DFT results

According to HSE, a sheet of TaGaOCl4 [C2] (2 layers) has a computed E$_{g}$ (direct) of 3.095 eV and a harmonic mean of the directional hole effective masses of 0.647 mₑ.
At the EV93 level, trigonal Cd$_{5}$ZnSe$_{6}$ [P31m] shows a computed E$_{g}$ (direct) of 1.346 eV.
At the HSE12 level, a monoclinic TlZnCl$_{3}$(001) slab [C2/m] (thickness t = 4.9 Å) shows a computed E$_{g}$ (direct) of 5.734 eV.
According to GGA-PBEsol, a monoclinic PbCd$_{2}$ZnSe$_{4}$(010) slab [Cm] (thickness t = 4.2 Å) has a computed E$_{g}$ (direct) of 2.399 eV.